DFT results

compound	space group	functional	E_form [eV per atom]	measured
triclinic MgBe7Ge8As4P12	P1	r2SCANh	-0.31	-
chalcopyrite CdSiP2	-	HSE06+D3	-0.25	formation enthalpy -108.8 kJ/mol